According to GGA-PBE, HfOsB (Pnma) has a formation enthalpy of -0.54 eV atom⁻¹.

At the HSEsol level, KAgS2 (P4/mbm) shows a formation enthalpy of -0.45 eV atom⁻¹.